Calculated properties

- atomic H adsorbed on RhSi(011) (MnP-type, indexed with b < a < c, Si termination) pre-dosed to 8.8 I per nm², 1.58 nm² surface supercell: rev-vdW-DF2 net QTAIM charge on the adsorbate -0.10 e, change in surface work function after adsorption -0.01 eV, highest adsorbate normal-mode frequency (harmonic approximation) 1493 cm⁻¹
- atomic O adsorbed on Al/Co-terminated CoAl(110) precovered with 6.6 AlCl per nm², 0.91 nm² cell: rev-vdW-DF2 net QTAIM charge on the adsorbate -1.50 e, change in surface work function after adsorption 0.02 eV, highest adsorbate normal-mode frequency (harmonic approximation) 490 cm⁻¹